Compound & Symmetry & Functional & λ at the reflectance dip [nm] & Reflectance at the local minimum of the reflection spectrum [%] \\
\hline
intermetallic Y10RuAl3 & P63/mmc, hexagonal & DFT (r2SCAN) & 630 & 52 \\
intermetallic Ca3Ag6Sn5 & Immm, orthorhombic & DFT (r2SCAN) & 450 & 53 \\
Ba3InSb2O9 & P-3m1, trigonal & DFT (r2SCAN) & 530 & 5 \\
barium silver oxide Ba4Ag2O & I4/mmm, tetragonal & DFT (r2SCAN) & 500 & 20 \\
Hf2SbTe2 & R-3m, rhombohedral & r2SCAN+rVV10 & 730 & 28 \\
A15 Nb3Al & Pm-3n, cubic & DFT (r2SCAN) & 480 & 52 \\
intermetallic ScPdAu & Cmcm, orthorhombic & DFT (r2SCAN) & 560 & 39 \\
Sc8Rh2Al & Imm2 & DFT (r2SCAN) & 420 & 42 \\